Computed values

DFT-LDA predicts that a (11-20) slab of hexagonal lanthanum palladium silicide (LaPdSi) [P6_3/mmc, hexagonal] (slab thickness = 8.4 Å) has a density of states N(E) averaged over approximately EF ± 0.2 eV of 1.020 states/eV per atom.